{"formula": "karrooite (magnesium dititanate)", "case": "structure from r2SCAN relaxation", "xc": "AFQMC, under hydrostatic pressure", "remark": "in a supercell of 16 atoms, carried to the infinite crystal by the RPA", "incompressibility [GPa]": 182, "measured": "bulk modulus 158 GPa (karrooite (pseudobrookite type), disordered cations, K' fixed at 4, high-pressure X-ray diffraction)"}